Re₂IrB₆ [P6̄2m]; time-dependent r²SCAN; main peak of electron energy loss by TDDFT: 27.6 eV
Li₅Si₂B₁₂ [C2]; time-dependent r²SCAN; main peak of electron energy loss by TDDFT: 19.2 eV
Re₃Ir [P6₃/mmc]; time-dependent r²SCAN; main peak of electron energy loss by TDDFT: 29.5 eV
Mn₅Sc₂S₈ [I4/mmm]; time-dependent r²SCAN; main peak of electron energy loss by TDDFT: 20.1 eV
Re8OsIr [Amm2]; time-dependent r²SCAN; main peak of electron energy loss by TDDFT: 29.2 eV
Fe₃Co₂ [R3̄m]; time-dependent r²SCAN; main peak of electron energy loss by TDDFT: 25.5 eV
AlB₂ [P6/mmm]; time-dependent r²SCAN; main peak of electron energy loss by TDDFT: 22.6 eV
Ba3Al7Si16 [P-43n]; time-dependent r²SCAN; main peak of electron energy loss by TDDFT: 14.4 eV